Relaxed structures from a DFT study of these cases:
- tricarbonyl(trimethylenemethane)ruthenium adsorbed on a full inhibitor layer of butanethiol (bound by BuSH + F* → C4H9S* + HF; 4.2 per nm²) on amorphous HfO2 with 6.7 F per nm²
- the reaction [C4H9S]* + Ru(tmm)(CO)3 → [C4H9S]Ru(tmm)(CO)2* + CO (Ru(tmm)(CO)3 = tricarbonyl(trimethylenemethane)ruthenium) at a full inhibitor layer of butanethiol (bound by BuSH + F* → C4H9S* + HF; 4.2 per nm²) on amorphous HfO2 with 6.7 F per nm²
- the reaction Ru(tmm)(CO)3 → Ru(tmm)(CO)2* + CO (Ru(tmm)(CO)3 = tricarbonyl(trimethylenemethane)ruthenium) at a full inhibitor layer of butanethiol (bound by BuSH + F* → C4H9S* + HF; 4.2 per nm²) on amorphous HfO2 with 6.7 F per nm²
- tricarbonyl(trimethylenemethane)ruthenium adsorbed on a full inhibitor layer of butanethiol (bound by BuSH + F* → C4H9S* + HF; 4.2 per nm²), less one molecule per cell, on amorphous HfO2 with 6.7 F per nm²
- the reaction Ru(tmm)(CO)3 → Ru(tmm)(CO)2* + CO (Ru(tmm)(CO)3 = tricarbonyl(trimethylenemethane)ruthenium) at a full inhibitor layer of butanethiol (bound by BuSH + F* → C4H9S* + HF; 4.2 per nm²), less one molecule per cell, on amorphous HfO2 with 6.7 F per nm²
- the reaction [C4H9S]* + Ru(tmm)(CO)3 → [C4H9S]Ru(tmm)(CO)2* + CO (Ru(tmm)(CO)3 = tricarbonyl(trimethylenemethane)ruthenium) at a full inhibitor layer of butanethiol (bound by BuSH + F* → C4H9S* + HF; 4.2 per nm²), less one molecule per cell, on amorphous HfO2 with 6.7 F per nm²

They can include metastable forms and reference structures, such as a clean host or a free molecule. Learned potentials proposed many of the starting structures, and made any amorphous part.

A slab (C27F3H57Hf28O58RuS5), relaxed in r2SCAN+rVV10 with the first 49 atoms held:
179
Lattice="11.0452 0 0 -0.3012 10.8186 0 0 0 35" pbc="T T F"
H 3.936 6.808 6
O 4.147 7.473 6.655
H 0.503 1.544 7.021
H 2.618 3.776 7.005
O 1.034 0.885 7.479
O 1.971 3.436 7.627
H 6.892 8.544 7.691
O 1.544 9.102 7.869
O 9.528 8.735 8.066
Hf 3.057 7.979 8.209
H 4.377 10.627 8.22
O 2.018 6.307 8.3
O 4.565 9.685 8.311
O 6.901 8.257 8.61
Hf -0.088 9.996 8.559
O 10.165 4.413 8.75
Hf 2.333 1.742 8.914
O 4.261 1.958 8.916
Hf 1.026 4.792 8.981
H 6.879 6.044 8.958
O 9.872 0.572 9.287
O 6.962 5.309 9.578
O 7.571 2.533 9.751
Hf 8.725 8.243 9.782
O 1.72 0.124 9.932
Hf 5.617 9.168 10.042
O 1.548 3.061 10.13
Hf 8.717 4.309 10.109
O 3.958 7.954 10.117
Hf 5.618 2.347 10.356
O 9.403 6.454 10.389
O 10.53 9.066 10.431
O 5.564 0.263 10.567
Hf 8.797 1.012 10.78
O 7.66 9.826 10.836
O 0.983 5.385 10.872
O 5.046 4.194 10.951
O 6.887 7.56 10.973
O 9.74 2.813 11.216
Hf 6.206 5.764 11.69
O 1.466 8.172 11.661
Hf 0.733 10.249 11.7
Hf -0.152 6.857 11.828
Hf 0.517 3.438 11.92
O 7.726 4.499 11.956
O 4.279 2.079 12.061
O 6.846 1.814 12.203
Hf 3.387 7.977 12.179
O 5.192 9.052 12.168
O 9.97 0.19 12.253
O 1.008 1.501 12.351
O 4.172 6.146 12.354
O 10.272 5.039 12.596
O 2.797 10.193 12.585
Hf 5.132 0.311 12.673
Hf 7.363 8.696 12.749
Hf 4.033 3.965 12.796
O 9.389 8.115 12.805
O 2.051 4.144 13.198
O 6.807 6.852 13.416
O 6.665 10.442 13.53
Hf 7.385 3.182 13.596
O 5.777 4.387 13.619
O 0.416 9.904 13.712
O 0.399 6.836 13.912
Hf 10.761 1.074 13.979
O -0.032 3.151 14.194
O 8.833 1.793 14.292
O 2.986 8.087 14.25
O 3.801 2.803 14.546
O 4.407 0.142 14.637
Hf 10.279 5.127 14.576
Hf 10.125 8.605 14.744
O 8.281 4.74 14.806
Hf 2.198 10.075 14.755
O 7.865 8.684 14.938
O 6.45 1.891 14.996
O 1.538 1.194 15.054
Hf 1.916 3.305 15.113
Hf 7.872 0.236 15.153
Hf 7.493 6.626 15.291
O 9.564 10.523 15.337
Hf 1.919 6.814 15.383
O 3.339 5.249 15.512
O 9.496 6.822 15.589
O 0.832 5.006 15.822
O 0.894 8.584 15.807
Hf 4.668 1.676 15.947
F 5.464 6.979 15.919
H 10.053 2.957 16.552
F 5.341 3.517 16.837
F 2.897 2.731 16.873
Hf 4.573 5.39 17.05
S 3.119 10.576 17.18
S 6.73 0.439 17.406
H 0.067 1.854 17.436
C 10.228 2.488 17.526
H 7.876 3.67 17.472
H 9.861 5.294 17.517
H 0.083 10.617 17.463
H 5.403 9.093 17.629
H 9.374 1.83 17.71
S 2.954 7.273 17.745
S 7.068 5.9 17.76
H 7.103 9.074 18.144
C 8.037 4.425 18.243
H 0.798 9.237 18.23
C 6.162 9.625 18.204
H 2.088 1.304 18.444
C 9.51 4.766 18.409
H 0.653 7.178 18.38
C 0.606 10.301 18.37
C 2.225 0.221 18.481
C 10.39 3.536 18.622
H 8.873 10.311 18.55
H 0.388 3.868 18.656
C 1.564 6.796 18.85
H 1.511 5.708 18.888
H 5.571 2.905 19.097
H 9.527 8.77 19.112
H 7.612 4.058 19.18
H 9.627 5.467 19.241
S 3.908 4.674 19.328
C 9.405 9.827 19.373
H 2.419 10.795 19.428
H 10.18 3.081 19.595
C 5.726 9.797 19.646
C -0.293 10.499 19.582
H 4.764 10.325 19.66
H 10.906 0.75 19.776
C 4.816 3.166 19.84
H 4.94 7.798 19.812
H 4.094 2.343 19.878
C 1.757 7.384 20.236
H 1.897 8.469 20.161
H 6.44 10.442 20.17
H 8.774 9.883 20.261
H 6.578 7.97 20.398
C 5.6 8.464 20.375
H 0.2 10.093 20.475
H 1.686 3.152 20.69
H 2.675 6.975 20.669
H 10.695 7.46 20.693
H 1.774 1.366 21.134
H 6.999 1.879 21.057
C 0.572 7.072 21.141
C 5.453 3.372 21.206
H 6.16 4.208 21.155
H 0.446 5.985 21.197
C 1.705 2.394 21.466
H 5.472 1.269 21.661
C 6.158 2.121 21.72
O 9.221 4.519 21.729
C 5.07 8.637 21.792
H 4.09 9.125 21.785
H 4.679 3.675 21.919
C 9.993 3.834 22.229
H 4.958 7.673 22.294
H 1.954 4.853 22.434
H 5.742 9.255 22.393
C 0.742 7.649 22.54
H 0.806 8.74 22.504
O 9.689 0.089 22.684
C 2.25 2.734 22.743
C 10.255 1.073 22.836
H 1.659 7.281 23.008
Ru 0.198 2.688 23.108
C 6.647 2.279 23.154
H 7.334 3.124 23.247
C 1.974 4.067 23.179
H -0.097 7.387 23.186
H 2.211 0.684 23.451
H 7.163 1.383 23.505
C 2.127 1.724 23.745
H 5.807 2.466 23.828
H 2.26 4.361 24.181
H 2.413 1.957 24.763
C 10.59 3.048 24.87
O 10.233 3.259 25.935

A slab (C27F3H57Hf28O58RuS5), relaxed in r2SCAN+rVV10 with the first 49 atoms held:
179
Lattice="11.0452 0 0 -0.3012 10.8186 0 0 0 35" pbc="T T F"
H 3.936 6.808 6
O 4.147 7.473 6.655
H 0.503 1.544 7.021
H 2.618 3.776 7.005
O 1.034 0.885 7.479
O 1.971 3.436 7.627
H 6.892 8.544 7.691
O 1.544 9.102 7.869
O 9.528 8.735 8.066
Hf 3.057 7.979 8.209
H 4.377 10.627 8.22
O 2.018 6.307 8.3
O 4.565 9.685 8.311
O 6.901 8.257 8.61
Hf -0.088 9.996 8.559
O 10.165 4.413 8.75
Hf 2.333 1.742 8.914
O 4.261 1.958 8.916
Hf 1.026 4.792 8.981
H 6.879 6.044 8.958
O 9.872 0.572 9.287
O 6.962 5.309 9.578
O 7.571 2.533 9.751
Hf 8.725 8.243 9.782
O 1.72 0.124 9.932
Hf 5.617 9.168 10.042
O 1.548 3.061 10.13
Hf 8.717 4.309 10.109
O 3.958 7.954 10.117
Hf 5.618 2.347 10.356
O 9.403 6.454 10.389
O 10.53 9.066 10.431
O 5.564 0.263 10.567
Hf 8.797 1.012 10.78
O 7.66 9.826 10.836
O 0.983 5.385 10.872
O 5.046 4.194 10.951
O 6.887 7.56 10.973
O 9.74 2.813 11.216
Hf 6.206 5.764 11.69
O 1.466 8.172 11.661
Hf 0.733 10.249 11.7
Hf -0.152 6.857 11.828
Hf 0.517 3.438 11.92
O 7.726 4.499 11.956
O 4.279 2.079 12.061
O 6.846 1.814 12.203
Hf 3.387 7.977 12.179
O 5.192 9.052 12.168
O 9.968 0.19 12.256
O 1.008 1.499 12.351
O 4.172 6.146 12.353
O 10.273 5.041 12.595
O 2.795 10.191 12.586
Hf 5.132 0.312 12.673
Hf 7.363 8.698 12.749
Hf 4.033 3.965 12.795
O 9.388 8.113 12.807
O 2.052 4.144 13.197
O 6.802 6.855 13.415
O 6.665 10.442 13.529
Hf 7.383 3.182 13.596
O 5.776 4.388 13.62
O 0.415 9.901 13.713
O 0.396 6.839 13.917
Hf 10.761 1.074 13.98
O -0.03 3.151 14.189
O 8.835 1.796 14.296
O 2.978 8.084 14.254
O 3.8 2.798 14.542
O 4.406 0.134 14.636
Hf 10.279 5.13 14.575
Hf 10.125 8.605 14.748
O 8.281 4.743 14.797
Hf 2.194 10.073 14.76
O 7.863 8.685 14.939
O 6.447 1.886 14.988
O 1.54 1.192 15.053
Hf 1.917 3.303 15.111
Hf 7.873 0.239 15.152
Hf 7.489 6.629 15.287
O 9.564 10.524 15.338
Hf 1.914 6.816 15.395
O 3.338 5.249 15.513
O 9.493 6.821 15.593
O 0.831 5.006 15.821
O 0.89 8.587 15.821
Hf 4.666 1.666 15.943
F 5.46 6.98 15.927
H 10.211 3.002 16.545
F 5.344 3.516 16.805
F 2.905 2.723 16.867
Hf 4.57 5.383 17.049
H 7.995 3.713 17.194
S 3.131 10.558 17.183
S 6.753 0.451 17.412
H 0.158 1.856 17.448
C 10.303 2.47 17.496
H 9.447 1.793 17.556
H 9.933 5.286 17.633
H 5.508 9.063 17.595
H 0.074 10.631 17.624
S 7.081 5.851 17.735
S 2.953 7.247 17.764
C 8.054 4.345 18.081
H 7.214 9.104 18.095
C 6.249 9.61 18.18
C 9.489 4.691 18.438
H 0.793 9.272 18.436
C 2.289 0.24 18.517
H 2.161 1.322 18.454
H 0.684 7.206 18.494
C 0.646 10.35 18.514
C 10.341 3.446 18.667
H 5.502 2.801 18.927
H 0.328 3.76 18.852
H 7.563 3.822 18.901
C 1.603 6.804 18.931
H 1.524 5.718 18.98
H 8.907 10.692 18.957
S 3.928 4.612 19.332
H 9.501 5.328 19.33
H 2.822 0.023 19.448
H 9.437 9.107 19.523
H 10.004 2.931 19.573
C 5.822 9.708 19.633
H 5.135 7.667 19.73
H 4.833 10.177 19.684
C 9.475 10.18 19.739
C 4.95 3.161 19.796
C -0.134 10.68 19.783
H 0.174 0.946 19.948
H 4.271 2.36 20.098
H 6.789 7.889 20.249
H 2.123 8.467 20.192
H 6.51 10.366 20.173
H 7.37 2.034 20.266
C 1.876 7.404 20.299
C 5.789 8.336 20.299
H 6.48 4.403 20.642
H 0.389 10.246 20.644
H 2.76 6.918 20.726
H 8.962 10.345 20.689
H -0.179 7.773 20.825
C 5.926 3.497 20.916
H 1.626 3.554 20.936
C 6.902 2.359 21.204
C 0.688 7.248 21.241
H 0.41 6.19 21.302
H 10.946 3.293 21.536
H 6.351 1.49 21.578
C 5.319 8.397 21.745
C 0.942 3.468 21.774
H 8.545 3.625 21.83
H 5.378 3.752 21.829
H 4.307 8.801 21.812
O 3.765 0.572 21.882
C 7.98 2.764 22.202
H 5.313 7.403 22.197
H 5.97 9.038 22.347
H 8.683 1.949 22.387
C 2.99 1.179 22.471
H 3.346 4.32 22.478
C 1 7.78 22.633
H 1.28 8.837 22.592
C 1.253 4.162 22.986
H 1.837 7.235 23.077
H 7.541 3.051 23.161
O 10.522 0.081 23.281
C 2.645 4.219 23.298
H 0.143 7.689 23.303
C 0.32 0.853 23.354
Ru 1.692 2.179 23.445
H 10.374 3.723 23.886
C 0.381 3.889 24.084
H 2.953 4.626 24.254
H 0.628 4.288 25.059
C 2.346 1.723 25.186
O 2.734 1.484 26.234

A slab (C27F3H57Hf28O58RuS5), relaxed in r2SCAN+rVV10 with the first 49 atoms held:
179
Lattice="11.0452 0 0 -0.3012 10.8186 0 0 0 35" pbc="T T F"
H 3.936 6.808 6
O 4.147 7.473 6.655
H 0.503 1.544 7.021
H 2.618 3.776 7.005
O 1.034 0.885 7.479
O 1.971 3.436 7.627
H 6.892 8.544 7.691
O 1.544 9.102 7.869
O 9.528 8.735 8.066
Hf 3.057 7.979 8.209
H 4.377 10.627 8.22
O 2.018 6.307 8.3
O 4.565 9.685 8.311
O 6.901 8.257 8.61
Hf -0.088 9.996 8.559
O 10.165 4.413 8.75
Hf 2.333 1.742 8.914
O 4.261 1.958 8.916
Hf 1.026 4.792 8.981
H 6.879 6.044 8.958
O 9.872 0.572 9.287
O 6.962 5.309 9.578
O 7.571 2.533 9.751
Hf 8.725 8.243 9.782
O 1.72 0.124 9.932
Hf 5.617 9.168 10.042
O 1.548 3.061 10.13
Hf 8.717 4.309 10.109
O 3.958 7.954 10.117
Hf 5.618 2.347 10.356
O 9.403 6.454 10.389
O 10.53 9.066 10.431
O 5.564 0.263 10.567
Hf 8.797 1.012 10.78
O 7.66 9.826 10.836
O 0.983 5.385 10.872
O 5.046 4.194 10.951
O 6.887 7.56 10.973
O 9.74 2.813 11.216
Hf 6.206 5.764 11.69
O 1.466 8.172 11.661
Hf 0.733 10.249 11.7
Hf -0.152 6.857 11.828
Hf 0.517 3.438 11.92
O 7.726 4.499 11.956
O 4.279 2.079 12.061
O 6.846 1.814 12.203
Hf 3.387 7.977 12.179
O 5.192 9.052 12.168
O 9.97 0.19 12.253
O 1.008 1.501 12.352
O 4.172 6.146 12.353
O 10.272 5.039 12.596
O 2.797 10.193 12.585
Hf 5.132 0.312 12.674
Hf 7.363 8.696 12.75
Hf 4.033 3.965 12.796
O 9.389 8.115 12.804
O 2.051 4.143 13.198
O 6.807 6.852 13.416
O 6.665 10.442 13.53
Hf 7.385 3.182 13.597
O 5.777 4.387 13.619
O 0.416 9.904 13.712
O 0.398 6.835 13.912
Hf 10.761 1.075 13.98
O -0.031 3.151 14.196
O 2.986 8.087 14.25
O 8.834 1.793 14.293
O 3.802 2.802 14.546
O 4.407 0.142 14.638
Hf 10.279 5.127 14.577
Hf 10.125 8.605 14.744
O 8.281 4.74 14.806
Hf 2.198 10.076 14.755
O 7.865 8.683 14.938
O 6.451 1.891 14.996
O 1.538 1.194 15.055
Hf 1.917 3.307 15.114
Hf 7.872 0.236 15.153
Hf 7.492 6.626 15.291
O 9.564 10.523 15.337
Hf 1.92 6.814 15.383
O 3.338 5.247 15.51
O 9.496 6.822 15.59
O 0.832 5.007 15.823
O 0.894 8.583 15.806
Hf 4.669 1.676 15.948
F 5.463 6.979 15.915
H 10.066 2.961 16.564
F 5.344 3.515 16.837
F 2.898 2.732 16.873
Hf 4.572 5.389 17.048
S 3.118 10.578 17.181
S 6.726 0.433 17.404
H 0.088 10.611 17.447
H 0.058 1.85 17.462
C 10.222 2.49 17.54
H 7.871 3.674 17.478
H 9.858 5.295 17.528
H 5.391 9.091 17.621
H 9.361 1.839 17.712
S 2.957 7.274 17.745
S 7.064 5.904 17.76
H 7.092 9.063 18.132
C 8.03 4.43 18.248
H 0.806 9.232 18.212
C 6.154 9.616 18.196
H 2.08 1.302 18.442
C 9.502 4.769 18.419
H 0.655 7.172 18.377
C 0.606 10.293 18.357
C 2.22 0.22 18.479
H 8.883 10.249 18.493
C 10.378 3.537 18.638
H 0.377 3.866 18.681
C 1.567 6.789 18.845
H 1.516 5.702 18.879
H 5.564 2.897 19.101
H 9.552 8.722 19.075
H 7.6 4.064 19.184
S 3.908 4.674 19.325
H 9.617 5.47 19.251
C 9.406 9.777 19.329
H 2.411 10.794 19.427
H 10.159 3.082 19.61
C 5.721 9.784 19.64
C 10.737 10.475 19.56
H 4.753 10.298 19.659
H 10.867 0.722 19.752
C 4.801 3.157 19.836
H 4.963 7.774 19.816
H 4.075 2.338 19.862
C 1.759 7.373 20.234
H 1.875 8.46 20.164
H 8.755 9.825 20.203
H 6.429 10.439 20.16
H 6.602 7.97 20.389
C 5.618 8.451 20.372
H 0.18 10.077 20.459
H 1.651 3.247 20.723
H 2.688 6.98 20.658
H 10.697 7.386 20.699
H 1.704 1.436 21.05
H 6.965 1.854 21.071
C 0.587 7.028 21.145
C 5.423 3.354 21.211
H 6.133 4.189 21.172
H 0.495 5.937 21.202
C 1.651 2.441 21.449
H 5.431 1.25 21.664
C 6.121 2.1 21.728
O 9.21 4.583 21.782
C 5.098 8.621 21.793
H 4.102 9.075 21.792
H 4.642 3.654 21.917
C 9.961 3.866 22.266
H 5.024 7.66 22.307
H 5.755 9.268 22.38
C 0.745 7.612 22.541
H 0.768 8.705 22.504
O 9.577 0.113 22.553
H 1.935 4.829 22.576
C 10.165 1.076 22.746
C 2.193 2.688 22.747
H 1.677 7.279 23.005
Ru 0.138 2.656 23.099
C 6.602 2.257 23.165
H -0.08 7.321 23.194
H 2.113 0.598 23.321
H 7.294 3.098 23.259
C 1.938 3.995 23.267
H 7.111 1.359 23.52
C 2.045 1.618 23.682
H 5.76 2.452 23.833
H 2.223 4.218 24.288
H 2.332 1.779 24.714
C 10.527 2.93 24.874
O 10.169 3.098 25.948

A slab (C27F3H57Hf28O58RuS5), relaxed in r2SCAN+rVV10 with the first 49 atoms held:
179
Lattice="11.0452 0 0 -0.3012 10.8186 0 0 0 35" pbc="T T F"
H 3.936 6.808 6
O 4.147 7.473 6.655
H 0.503 1.544 7.021
H 2.618 3.776 7.005
O 1.034 0.885 7.479
O 1.971 3.436 7.627
H 6.892 8.544 7.691
O 1.544 9.102 7.87
O 9.528 8.735 8.066
Hf 3.057 7.979 8.209
H 4.377 10.627 8.22
O 2.018 6.307 8.3
O 4.565 9.685 8.311
O 6.901 8.257 8.61
Hf -0.088 9.996 8.559
O 10.165 4.413 8.75
Hf 2.333 1.742 8.914
O 4.261 1.958 8.916
Hf 1.026 4.792 8.981
H 6.879 6.044 8.958
O 9.872 0.572 9.287
O 6.962 5.309 9.578
O 7.571 2.533 9.751
Hf 8.725 8.243 9.782
O 1.72 0.124 9.932
Hf 5.617 9.168 10.042
O 1.548 3.061 10.13
Hf 8.717 4.309 10.109
O 3.958 7.954 10.117
Hf 5.618 2.347 10.356
O 9.403 6.454 10.389
O 10.53 9.066 10.431
O 5.564 0.263 10.567
Hf 8.797 1.012 10.78
O 7.66 9.826 10.836
O 0.983 5.385 10.872
O 5.046 4.194 10.951
O 6.887 7.56 10.973
O 9.74 2.813 11.216
Hf 6.206 5.764 11.69
O 1.466 8.172 11.661
Hf 0.733 10.249 11.7
Hf -0.152 6.857 11.828
Hf 0.517 3.438 11.92
O 7.726 4.499 11.956
O 4.279 2.079 12.061
O 6.846 1.814 12.203
Hf 3.387 7.977 12.179
O 5.192 9.052 12.168
O 9.98 0.178 12.24
O 1.016 1.5 12.344
O 4.168 6.138 12.354
O 10.275 5.045 12.581
O 2.807 10.179 12.581
Hf 5.121 0.299 12.671
Hf 7.361 8.717 12.749
Hf 4.047 3.958 12.797
O 9.377 8.095 12.807
O 2.068 4.157 13.195
O 6.719 6.897 13.436
O 6.655 10.454 13.543
Hf 7.405 3.176 13.58
O 5.794 4.381 13.592
O 0.428 9.908 13.709
O 0.401 6.853 13.931
Hf 10.758 1.066 13.968
O -0.058 3.15 14.143
O 8.828 1.756 14.26
O 2.993 8.079 14.285
O 4.41 0.174 14.624
O 3.818 2.881 14.641
Hf 10.289 5.147 14.561
O 8.287 4.75 14.768
Hf 10.162 8.596 14.752
Hf 2.211 10.056 14.765
O 7.869 8.694 14.919
O 1.531 1.216 15.04
O 6.489 1.939 15.042
Hf 1.87 3.285 15.067
Hf 7.904 0.199 15.17
Hf 7.524 6.613 15.23
O 9.584 10.516 15.337
Hf 1.95 6.798 15.5
O 9.495 6.82 15.609
O 0.817 4.995 15.778
O 0.897 8.623 15.824
O 3.298 5.32 15.884
Hf 4.751 1.685 15.96
H 9.111 3.008 16.498
F 2.652 2.924 16.939
H 10.767 3.319 17.074
H 7.2 4.015 17.079
S 3.153 10.587 17.149
C 9.801 2.88 17.337
S 6.271 6.237 17.32
S 6.787 0.534 17.403
F 4.988 3.254 17.355
H 0.57 0.582 17.473
H 9.95 1.809 17.478
H 9.311 5.441 17.529
Hf 3.598 4.775 17.832
C 7.265 4.76 17.87
S 2.494 7.14 18.026
H 0.152 7.626 18.133
H 5.416 9.328 18.123
H 0.393 9.783 18.118
C 0.897 0.014 18.348
C 8.707 4.951 18.298
C 2.383 0.214 18.56
C 9.282 3.556 18.594
C 6.095 10.029 18.609
H 6.689 4.384 18.715
H 9.177 0.304 18.764
H 2.591 1.257 18.809
C 0.833 7.125 18.826
H 0.54 6.076 18.904
H 7.022 9.512 18.862
H 8.507 2.928 19.048
S 1.787 3.822 19.222
H 8.764 5.598 19.177
H 10.097 3.635 19.315
H 2.429 10.412 19.388
H 5.019 0.603 19.486
F 4.654 5.033 19.508
C 0.131 0.453 19.598
H 9.419 9.671 19.604
C 9.444 10.764 19.626
H 0.154 1.545 19.66
C 5.438 10.668 19.825
H 0.9 8.891 20.055
H 3.991 9.103 20.088
C 0.829 7.81 20.183
H 7.379 6.745 20.256
H 6.491 0.395 20.407
H 9.727 7.69 20.366
H 0.662 0.098 20.489
H 9.218 0.274 20.525
H 7.873 4.241 20.533
C 4.708 9.659 20.704
H 1.713 7.522 20.76
C 1.799 4.504 20.908
H 1.624 5.577 20.872
C 10.613 7.462 20.968
H 10.579 6.38 21.14
H 5.409 8.908 21.078
H 2.798 4.356 21.309
C 7.111 6.741 21.307
H 10.807 3.967 21.38
H 3.6 0.284 21.507
C 7.527 4.344 21.548
Ru 5.475 5.255 21.744
H 0.95 2.751 21.824
C 0.767 3.831 21.799
H 6.994 7.712 21.773
C 3.998 10.341 21.866
C 7.463 5.638 22.137
H 10.483 9.279 22.145
H 7.684 3.487 22.192
C 4.106 6.419 22.291
C 10.538 8.198 22.298
H 5.012 0.033 22.518
C 4.697 3.707 22.469
H 3.441 9.625 22.469
O 3.318 7.115 22.767
H 9.659 7.893 22.869
H 0.379 7.996 22.904
O 4.31 2.776 23.028
C 0.803 4.395 23.216
H 0.692 5.484 23.174
C 6.763 5.641 23.404
H 9.77 4.027 23.697
H 1.789 4.205 23.654
H 6.58 6.592 23.892
C 10.76 3.801 24.1
H 6.905 4.8 24.073
H 10.856 2.714 24.159
H 10.807 4.197 25.115
O 6.773 1.255 27.549
C 6.935 0.176 27.827

A slab (C26F3H57Hf28O57RuS5), relaxed in r2SCAN+rVV10 with the first 49 atoms held:
177
Lattice="11.0452 0 0 -0.3012 10.8186 0 0 0 35" pbc="T T F"
H 3.936 6.808 6
O 4.147 7.473 6.655
H 0.503 1.544 7.021
H 2.618 3.776 7.005
O 1.034 0.885 7.479
O 1.971 3.436 7.627
H 6.892 8.544 7.691
O 1.544 9.102 7.869
O 9.528 8.735 8.066
Hf 3.057 7.979 8.209
H 4.377 10.627 8.22
O 2.018 6.307 8.3
O 4.565 9.685 8.311
O 6.901 8.257 8.61
Hf -0.088 9.996 8.559
O 10.165 4.413 8.75
Hf 2.333 1.742 8.914
O 4.261 1.958 8.916
Hf 1.026 4.792 8.981
H 6.879 6.044 8.958
O 9.872 0.572 9.287
O 6.962 5.309 9.578
O 7.571 2.533 9.751
Hf 8.725 8.243 9.782
O 1.72 0.124 9.932
Hf 5.617 9.168 10.042
O 1.548 3.061 10.13
Hf 8.717 4.309 10.109
O 3.958 7.954 10.117
Hf 5.618 2.347 10.356
O 9.403 6.454 10.389
O 10.53 9.066 10.431
O 5.564 0.263 10.567
Hf 8.797 1.012 10.78
O 7.66 9.826 10.836
O 0.983 5.385 10.872
O 5.046 4.194 10.951
O 6.887 7.56 10.973
O 9.74 2.813 11.216
Hf 6.206 5.764 11.69
O 1.466 8.172 11.661
Hf 0.733 10.249 11.7
Hf -0.152 6.857 11.828
Hf 0.517 3.438 11.92
O 7.726 4.499 11.956
O 4.279 2.079 12.061
O 6.846 1.814 12.203
Hf 3.387 7.977 12.179
O 5.192 9.052 12.168
O 9.981 0.177 12.239
O 1.017 1.5 12.344
O 4.169 6.138 12.355
O 10.274 5.046 12.581
O 2.808 10.179 12.58
Hf 5.12 0.298 12.67
Hf 7.36 8.716 12.749
Hf 4.048 3.958 12.798
O 9.377 8.095 12.807
O 2.069 4.155 13.194
O 6.719 6.896 13.436
O 6.653 10.453 13.543
Hf 7.407 3.177 13.578
O 5.794 4.379 13.593
O 0.43 9.908 13.709
O 0.401 6.854 13.931
Hf 10.758 1.065 13.966
O -0.059 3.15 14.141
O 8.83 1.755 14.256
O 2.993 8.081 14.285
O 4.41 0.175 14.623
O 3.817 2.882 14.647
Hf 10.29 5.148 14.561
O 8.288 4.75 14.767
Hf 10.162 8.596 14.752
Hf 2.211 10.055 14.766
O 7.87 8.695 14.92
O 1.529 1.216 15.04
O 6.494 1.942 15.045
Hf 1.868 3.282 15.066
Hf 7.906 0.199 15.168
Hf 7.525 6.613 15.23
O 9.585 10.516 15.336
Hf 1.95 6.798 15.501
O 9.496 6.82 15.61
O 0.819 4.994 15.776
O 0.897 8.625 15.823
O 3.301 5.329 15.889
Hf 4.757 1.685 15.96
H 9.114 3.009 16.488
F 2.634 2.939 16.944
H 10.768 3.322 17.074
H 7.197 4.009 17.071
S 3.154 10.591 17.15
C 9.802 2.877 17.328
S 6.272 6.232 17.32
S 6.792 0.526 17.401
F 4.974 3.247 17.362
H 0.573 0.579 17.479
H 9.954 1.806 17.463
H 9.307 5.435 17.533
Hf 3.585 4.775 17.837
C 7.261 4.751 17.865
S 2.484 7.139 18.027
H 0.148 7.643 18.144
H 5.429 9.298 18.059
H 0.402 9.783 18.131
C 8.701 4.941 18.299
C 0.903 0.016 18.356
C 2.389 0.222 18.565
C 9.274 3.544 18.587
C 6.111 9.982 18.565
H 6.682 4.373 18.707
H 9.181 0.32 18.775
H 2.595 1.267 18.808
C 0.827 7.133 18.833
H 7.04 9.457 18.791
H 0.527 6.085 18.907
H 8.497 2.912 19.031
S 1.768 3.829 19.227
H 8.753 5.584 19.18
H 10.085 3.617 19.314
H 2.44 10.425 19.395
H 5.05 0.527 19.51
F 4.651 5.031 19.506
C 0.138 0.46 19.605
H 9.417 9.685 19.617
C 9.448 10.778 19.635
H 0.167 1.551 19.664
C 5.462 10.569 19.81
H 3.985 9.025 20
H 0.918 8.893 20.07
C 0.833 7.811 20.193
H 6.521 0.258 20.417
H 7.399 6.723 20.378
H 9.729 7.719 20.375
H 0.668 0.103 20.496
H 9.227 0.293 20.535
H 7.89 4.22 20.527
C 4.725 9.523 20.638
H 1.713 7.509 20.768
C 1.754 4.501 20.917
H 1.562 5.571 20.886
H 5.414 8.734 20.95
C 10.612 7.477 20.977
H 10.563 6.394 21.143
H 2.75 4.365 21.327
H 10.764 3.943 21.377
C 7.104 6.665 21.42
H 3.666 0.128 21.549
C 7.519 4.261 21.538
Ru 5.463 5.157 21.748
H 0.914 2.728 21.801
C 0.723 3.807 21.794
H 6.974 7.611 21.932
C 4.048 10.148 21.85
H 7.67 3.369 22.134
C 7.443 5.52 22.198
H 10.51 9.289 22.163
C 4.089 6.294 22.337
C 10.548 8.207 22.31
C 4.669 3.572 22.367
H 3.479 9.411 22.417
H 4.781 10.599 22.523
O 3.295 6.964 22.839
O 4.268 2.611 22.862
H 9.664 7.913 22.879
H 0.386 7.987 22.915
C 0.755 4.345 23.221
H 0.639 5.435 23.199
C 6.719 5.453 23.449
H 9.724 3.96 23.696
H 1.742 4.153 23.656
H 6.527 6.375 23.985
H 10.815 2.643 24.134
C 10.715 3.73 24.094
H 6.849 4.576 24.072
H 10.762 4.107 25.117
